r2SCAN predicts that a neutral Se-site vacancy in Dy₃Se₄ (I4̄3d, No. 220) (remark: 4f moments left out) has a vacancy-induced change in total magnetic moment of 0.00 μ_B. r2SCAN+rVV10 gives a neutral Te vacancy in AgIn2AlSb2Te2 (P-4m2) a vacancy-induced change in total magnetic moment of 0.00 μ_B. r2SCAN predicts that a neutral Se vacancy in SrCu2GeSe4 (Ama2) has a vacancy-induced change in total magnetic moment of 0.00 μ_B. r2SCAN gives a neutral O-site vacancy in CaMo₁₆O₄₄ (R3̄, No. 148) a vacancy-induced change in total magnetic moment of -1.91 μ_B. r2SCAN+rVV10 predicts that a neutral S-site vacancy in BiInS₃ (P2₁/m, No. 11) has a vacancy-induced change in total magnetic moment of 0.00 μ_B. r2SCAN gives a neutral N-site vacancy in Hf₂ZrN₄ (I4̄2d, No. 122) a vacancy-induced change in total magnetic moment of 0.00 μ_B. r2SCAN predicts that a neutral O vacancy in high-temperature clinoenstatite (MgSiO3) (C2/c) has a vacancy-induced change in total magnetic moment of 0.00 μ_B. r2SCAN gives a neutral In vacancy in BaAgIn3 (I4mm) a vacancy-induced change in total magnetic moment of 0.00 μ_B.